Compound	Space group	Case	Method	Remark	Result
Ca2HfIr3	P63/mmc	-	vdW-DF-C09	-	density of states N(E) averaged over approximately E_F ± 0.4 eV 0.647 states/eV per atom
Sn2Ir2Ba(101)	#139	slab thickness = 8.3 Å	DFT-PBEsol	-	vacuum work function 3.65 eV
SnPb4Te5	#71	neutral Vac_Pb center (site 1 of 2), relative to the pure elements, supercell of 30 atoms	r2SCAN+SOC	doubtful: it includes the strain energy of another functional's geometry	ΔE_f 1.46 eV
Mo6V	#166	neutral vanadium antisite on the Mo site (next to 8 Mo), supercell of 28 atoms, under molybdenum-rich conditions	hybrid DFT (HSE06)	doubtful: it includes the strain energy of another functional's geometry	ΔE_f 0.15 eV
ZnPt4La	#65	Cu_Zn center, 1/6 substitution	PET-OMat-S (machine-learned potential)	-	energy of substitution 0.67 eV
SnZnSc(010)	#62	slab thickness = 4.3 Å	hybrid DFT (HSE06)	doubtful: it includes the strain energy of another functional's geometry	E_surf 1.02 J m⁻²
Sr2ScRuO6	R-3	N substituting for O, 1 in 18	SevenNet-0 (machine-learned potential)	not the ground state	energy of substitution 3.71 eV
Sc8C2BiPb3	Amm2	-	DFT (r2SCAN)	-	density 6.648 g/cm³; average nearest-neighbor distance ⟨d_NN⟩ 2.484 Å; a 6.349 Å; b 6.349 Å; c 15.05 Å; average distance between Pb and its 9 nearest neighbours 3.142 Å
Co5Ge3	#193	-	optPBE-vdW	-	density of states N(E) averaged over approximately E_F ± 0.4 eV 1.051 states/eV per atom; spin polarisation near the Fermi level -49.15 %; highest spin magnetic moment among all atomic sites 0.731 μ_B
Sn2AlNb5(101)	#140	slab thickness = 4.6 Å	DFT-PBEsol	-	density of states N(E) averaged over approximately E_F ± 0.2 eV 0.798 states/eV per atom
Nb4O5	P42/nmc	Lu substituting for Nb, 1 in 16	rev-vdW-DF2	doubtful: it includes the strain energy of another functional's geometry	energy of substitution -1.29 eV
W3Nb2Ta(101)	#123	slab thickness = 12.2 Å	DFT (r2SCAN)	-	average nearest-neighbor distance ⟨d_NN⟩ 2.715 Å; vertical distance between the film's topmost and bottommost nuclei 10.95 Å; separation of the closest pair of atoms 2.621 Å
Pu3Ga	Pm-3m	(311) surface, 5.4 Å film	PBEsol+SOC	not the ground state	vacuum work function 3.29 eV
Pd2ZrBaSb2	#164	-	DFT-PBEsol	-	compression modulus 75 GPa
MAX-phase GaTi2N	-	Bi_Ti center, 1/16 substitution	r2SCAN+SOC	-	density of states N(E) averaged over approximately E_F ± 0.4 eV 0.455 states/eV per atom
TaScBa2O6	#38	neutral O_i center, 30-atom host supercell	DFT (r2SCAN)	-	maximum host-atom displacement 0.695 Å
GaZn2CuY4	#166	-	DFT (r2SCAN)	-	E_f -0.43 eV per atom
BiNa2Rb(010)	#59	slab thickness = 10.8 Å	OFR2	doubtful: it includes the strain energy of another functional's geometry	E_surf 0.30 J m⁻²
α-HgS	-	Re_Hg center, 1/12 substitution	rVV10	-	net magnetic moment of the simulation cell (spin only) 1.011 μ_B; highest spin magnetic moment among all atomic sites 0.785 μ_B
Ni3Ti3GeSi2(10-10)	#189	slab thickness = 10.5 Å	HSEsol	doubtful: it includes the strain energy of another functional's geometry	E_surf 2.99 J m⁻²
Au12Ge	Im-3	-	DFT (LDA)	doubtful	density of states N(E) averaged over approximately E_F ± 0.4 eV 0.369 states/eV per atom
U2SbN2(101)	#139	slab thickness = 7.3 Å	DFT-PBEsol	-	density of states N(E) averaged over approximately E_F ± 0.2 eV 1.668 states/eV per atom; spin polarisation near the Fermi level 99.12 %; highest spin magnetic moment among all atomic sites 1.251 μ_B
AlRh3	#139	-	DFT (LDA)	-	density of states N(E) averaged over approximately E_F ± 0.2 eV 0.888 states/eV per atom; average electron speed at the Fermi level 2.144 10⁵ m/s
wurtzite InP	#186	Ge_P center, 1/18 substitution	r2SCAN+SOC	doubtful: it includes the strain energy of another functional's geometry	energy of substitution 1.73 eV